First-principles data

methylated amorphous SiO2 (a model of SiOCH), with 2.8 Si-CH3 and 1.4 OH per nm², carrying the product of O-H* + Mo(NtBu)2(NMe2)2 → O-Mo(NtBu)2(NMe2)* + HNMe2, reaction Mo(NtBu)2(NMe2)* + H2 → MoH(NtBu)2* + HNMe2, 1.45 nm² cell, gas at 10 Pa by transition-state theory on r2SCAN+rVV10 (remark: not checked against measurements; one patch of a glass that a learned potential made; the reference surface relaxed to a lower form; the slab may have a lower form) => log10 of the desorption rate constant of the gaseous product in s⁻¹ at 250 °C 7.9, log10 of the reaction probability at 250 °C -14.8